Computed values

LiH$_2$C$_5$O$_4$ (No. 2) (temperature: 300 K) was studied in r2SCAN meta-GGA, where its κ$_L$ equals 2.1 W m-1 K-1, its isotopically pure κ$_{ph}$ equals 2.1 W m-1 K-1, its lattice contribution to the thermal conductivity with 100 nm grains equals 1.8 W m-1 K-1, its phonon thermal diffusivity equals 1.1 mm²/s and its heat-capacity-weighted anharmonic linewidth-to-frequency ratio in percent equals 2.5.